{"compound": "α-cristobalite SiO₂(101) with 4.9 single Si-OH groups per nm²", "system": "etch step (*CH2)2(*O)SiF + HF(g) + HF(g) → (*CH2)(*O)SiF2 + *CH3 + HF(g) (HF breaking the Si-C back bond, with a second HF as the proton's relay; CH2 in place of two of the site's O neighbours), cell area 1.63 nm²", "method": "transition-state theory on HSE06-D3(BJ)//r2SCAN+rVV10", "remark": "r2SCAN+rVV10 missed its lab check on barriers", "log10 k_ads→TS (s⁻¹) at 25 °C, adsorbed state as reactant": -31.3, "log10 k_ads→TS (s⁻¹) at 250 °C, adsorbed state as reactant": -12.6, "log10 k_ads→TS (s⁻¹) at 600 °C, adsorbed state as reactant": -2.7}
{"compound": "bare InP (001) slab with a mixed-dimer 2×4 reconstruction", "system": "reaction GaCl3(g) → GaCl2* + Cl* (dissociative adsorption; GaCl2 goes to the P atom and Cl to the In atom) at the two atoms of one dimer (bare In and bare P), surface supercell of 2.77 nm²", "method": "transition-state theory on ωB97M-V//r2SCAN+rVV10", "remark": "r2SCAN+rVV10 missed its lab check on barriers; the saddle may be that of another motion", "log10 k_ads→TS (k in s⁻¹) at 400 °C": 10.1, "log10 k_ads→TS (k in s⁻¹) at 550 °C": 10.7, "log10 k_ads→TS (k in s⁻¹) at 700 °C": 11.0}
{"compound": "H-covered Si(001)-2×1", "system": "reaction H* + H* → H2(g) (recombinative desorption) with one atom from each of two neighbouring top atoms that aren't dimerised (SiH-H and SiH-H), 2.36 nm² cell", "method": "transition-state theory on ωB97M-V//r2SCAN+rVV10", "remark": "r2SCAN+rVV10 missed its lab check on barriers; a lower path may exist", "log10[k(400 °C)/s⁻¹]": -8.5, "log10[k(600 °C)/s⁻¹]": -3.5, "log10[k(800 °C)/s⁻¹]": -0.3, "log10[k(1000 °C)/s⁻¹]": 1.9}
{"compound": "otherwise adsorbate-free Si(001)-(2×1)", "system": "reaction PH2* → PH* + H* (decomposition of an adsorbed fragment; the group's H moves to a surface Si atom that is two bonds from its site, and its P atom bonds to a surface Si atom that is two bonds from its site) at the two atoms of one dimer (Ge-PH2 and Ge-H), surface supercell of 2.36 nm²", "method": "transition-state theory on RPBE//r2SCAN+rVV10", "remark": "r2SCAN+rVV10 missed its lab check on barriers; a bare dimer is flat rather than buckled in some state", "log10[k(400 °C)/s⁻¹]": 5.5, "log10[k(600 °C)/s⁻¹]": 7.1, "log10[k(800 °C)/s⁻¹]": 8.2, "log10[k(1000 °C)/s⁻¹]": 8.9}
{"compound": "otherwise hydrogen-covered (000-1) face of 4H-SiC with bilayer steps", "system": "reaction SiH2Cl* + H* → SiH2* + HCl(g) (elimination from an adsorbed fragment; the group's Cl leaves with the other site's H, and its Si atom bonds to that site) at an atom of a step's edge and the lower terrace's nearest (Si-SiH2Cl and C-H), surface supercell of 2.62 nm²", "method": "transition-state theory on ωB97M-V//r2SCAN+rVV10 with a CCSD(T) cluster correction", "remark": "not checked against measurements", "log10[k(1100 °C)/s⁻¹]": 1.7, "log10[k(1350 °C)/s⁻¹]": 3.5, "log10[k(1600 °C)/s⁻¹]": 4.8}
{"compound": "H-terminated Si₀.₇₅Ge₀.₂₅(001)-(2×1) apart from the reaction site, pseudomorphically strained to Si (−1.0%)", "system": "reaction Si2H6(g) → SiH3* + SiH3* (dissociative adsorption) at the two atoms of one dimer (bare Si and bare Si), surface supercell of 2.36 nm²", "method": "transition-state theory on r2SCAN+rVV10", "remark": "this method missed its lab check on barriers; one random arrangement of the alloy", "log10 k_ads→TS (k in s⁻¹) at 800 °C": 10.4, "log10 k_ads→TS (k in s⁻¹) at 1000 °C": 10.8}
{"compound": "fluorinated anatase TiO2(001), with 4.7 terminal F per nm²", "system": "etch step *TiF + *O + HF(g) + H2O(g) → *TiF-F + *O-H + H2O(g) (HF splitting its H-F bond over TiF and O, with H2O as the proton's relay), cell area 1.28 nm²", "method": "transition-state theory on rev-vdW-DF2//r2SCAN+rVV10", "remark": "not checked against measurements; a barrierless path may exist; a higher saddle may lie on the way; the products lie above the transition state; the saddle covers only a later part of the step", "log₁₀ k at 25 °C (k in s⁻¹, from the initial state)": 11.4, "log₁₀ k at 250 °C (k in s⁻¹, from the initial state)": 11.8, "log₁₀ k at 600 °C (k in s⁻¹, from the initial state)": 12.0}
{"compound": "bare GaN film surface, (10-10) orientation", "system": "reaction MoO2Cl2 → MoO2Cl* + Cl* (dissociative adsorption), surface supercell of 0.99 nm²", "method": "transition-state theory on r2SCAN+rVV10", "remark": "this method missed its lab check on barriers; a higher saddle may lie on the way; the saddle covers only a later part of the step; the saddle may be that of another motion", "log10 k (s⁻¹) for barrier crossing from the initial state of the path, 100 °C": 5.6, "log10 k (s⁻¹) for barrier crossing from the initial state of the path, 200 °C": 7.0, "log10 k (s⁻¹) for barrier crossing from the initial state of the path, 300 °C": 7.9, "log10 k (s⁻¹) for barrier crossing from the initial state of the path, 400 °C": 8.6}